First-principles data

pristine freestanding hexagonal SiO2 bilayer with one CO molecule on it | HSE06-D3(BJ) on r2SCAN+rVV10 geometries (remark: r2SCAN+rVV10 missed its lab check on the few such cases measured) | adsorption energy (in its physisorption well, negative if bound) -0.136 eV | energy relative to the free gas (in its well within the opening) 0.116 eV
atomic H on the Si-terminated tetragonal MoSi2(112) surface, 1.2 H atoms/nm², most stable site | RPBE on rescaled rev-vdW-DF2 geometries (remark: the same calculation in rev-vdW-DF2 missed its lab check on pure metals) | adsorption energy (H taken from gaseous ½ H2, negative if exothermic) -0.48 eV
clean AlN(11-20), reaction GaCl(g) → GaCl* (adsorption of a growth species), 1.07 nm² cell | r2SCAN+rVV10 (remark: not checked against measurements) | adsorption energy (negative if bound) -2.34 eV
AlCl3/monolayer WS2, freestanding, non-dissociative adsorption, θ = 0.72 nm⁻² | RPBE-D3//r2SCAN+rVV10 (remark: not checked against measurements) | adsorption energy (against half a free Al2Cl6 molecule) -0.23 eV
AlMe2Cl adsorbed on bare β-Si3N4(0001), non-dissociative adsorption, θ = 0.67 nm⁻² | RPBE-D3//r2SCAN+rVV10 (remark: not checked against measurements; the surface is metastable, as it has a lower form; at best metastable, as a reacted form is lower in r2SCAN+rVV10) | adsorption energy (against half a free [AlMe2Cl]2 molecule) -2.97 eV
one H2 molecule on free-standing monolayer 1H-MoS2 with one Mo vacancy | HSE06-D3(BJ) on r2SCAN+rVV10 geometries (remark: r2SCAN+rVV10 missed its lab check on the few such cases measured; the molecule can also react with the sheet) | adsorption energy (in its physisorption well, negative if bound) -0.072 eV
AlCl3 adsorbed on Si(111), with one OH on each top Si atom, coverage 0.87 per nm², intact | RPBE-D3//r2SCAN+rVV10 (remark: not checked against measurements; an idealized termination) | adsorption energy (against half a free Al2Cl6 molecule) -0.98 eV
clean GaAs(001)-β2(2×4), reaction InCH3(g) → InCH3* (adsorption of a growth species), 2.55 nm² cell | RPBE//r2SCAN+rVV10 (remark: not checked against measurements) | adsorption energy (negative if bound) -1.09 eV
AlCl3(ads) on Si0.5Ge0.5(100)-(2×1)-H, with two H per dimer, one on each atom, non-dissociative adsorption, θ = 0.82 nm⁻² | rev-vdW-DF2//r2SCAN+rVV10 (remark: not checked against measurements; one random arrangement of the alloy) | adsorption energy (against half a free Al2Cl6 molecule) -0.14 eV
AlCl3 adsorbed at the fluorinated (0001) face of α-Al2O3, 15.3 bridging F per square nanometre, non-dissociative adsorption, θ = 0.73 nm⁻² | rev-vdW-DF2//r2SCAN+rVV10 (remark: not checked against measurements) | adsorption energy (against half a free Al2Cl6 molecule) 0.32 eV
AlCl3 adsorption on the bare tetragonal-phase SrTiO3(001) slab, SrO termination, non-dissociative adsorption, θ = 0.83 nm⁻² | ωB97M-V//r2SCAN+rVV10 (remark: not checked against measurements; the real surface's reconstruction is left out) | adsorption energy (against half a free Al2Cl6 molecule) -3.90 eV
O_ad on the (110) face of Cu, 1.8 O/nm², most stable site | BEEF-vdW on rescaled rev-vdW-DF2 geometries (remark: the same calculation in rev-vdW-DF2 missed its lab check on pure metals) | adsorption energy (O taken from gaseous H2O minus H2, negative if exothermic) 0.78 eV
AlCl3 on amorphous HfO2 with 6.7 OH/nm², non-dissociative adsorption, θ = 0.84 nm⁻² | HSE06-D3//r2SCAN+rVV10 (remark: not checked against measurements; one small patch, and a learned potential made the glass; a bond of the surface opens) | adsorption energy (against half a free Al2Cl6 molecule) -2.42 eV